Calculated properties

## Si(111), each top Si atom capped by one H, after adsorption of 3.5 HCl nm⁻², surface unit cell of 1.15 nm²
rev-vdW-DF2//r2SCAN+rVV10 results
remark: a rebuilt layer, which a real surface needn't reach; r2SCAN+rVV10 missed its lab check on level shifts
shift of the vacuum level from the unmodified surface, relative to the potential deep in the slab: 0.43 eV